First-principles data

## RbKH4N2 [Pm], +0.75% uniaxial strain parallel to [100]
PBEsol results
remark: doubtful
hole effective mass (harmonic mean over directions): 1.482 m_0

## GeSi2 [C2/c]
mBJ results
remark: doubtful
average electron effective mass: 0.32 m_0